{"formula": "CoAl3", "sg": "P4/mmm", "case": "+1.6% biaxial strain in the (001) plane", "xc": "PBEsol", "volume per atom [Å^3/atom]": 14.1}
{"formula": "IrSW", "sg": "Pmn2₁", "xc": "LDA", "formation energy from the elements [eV/atom]": 0.05}
{"formula": "N₃Nb₂Ta", "sg": "Cm", "case": "(001) biaxial strain, ε = -0.8%", "xc": "r²SCAN", "volume per atom [Å^3/atom]": 10.7}
{"formula": "NaSe₂Y", "sg": "R3̄m", "case": "cell parameters taken from NaYS₂", "xc": "PBE", "avg. NN distance r_NN [angstrom]": 2.827, "avg. NN distance at the Se site (6 neighbors) [angstrom]": 2.842}
{"formula": "AlFeLa₂O₆", "sg": "R3̄", "case": "-3% uniaxial deformation along [0001]", "xc": "PBEsol", "magnetization M [μ_B/atom]": 0.10}
{"formula": "ordered Hf₀.₅Zr₀.₅O₂", "sg": "Pmmn", "case": "(001) biaxial strain, ε = -2%", "xc": "PET-OMAD-S+D3(BJ) (machine-learned potential)", "strain-induced change in total energy [meV/atom]": 16.32, "mean in-plane stress σ_∥ (positive = tensile) [GPa]": -12.62}
{"formula": "O₈SnTi₂Zr", "sg": "Imm2", "xc": "SevenNet-0 (machine-learned potential)", "formation energy from the elements [eV/atom]": -2.76}
{"formula": "BiFe₂O₆Ti", "sg": "R3", "case": "-0.75% uniaxial deformation along [0001]", "xc": "PBEsol", "remark": "not the ground state", "near-Fermi-level density of states (DOS, window half-width ≈ 0.2 eV) [states/eV per atom]": 0.579, "spin polarisation in the vicinity of the Fermi level [%]": -98.36, "maximum spin magnetic moment on a single atom [μB]": 3.794, "strain-induced change in total energy [meV/atom]": 0.281, "uniaxial stress σ (positive in tension) [GPa]": -0.871}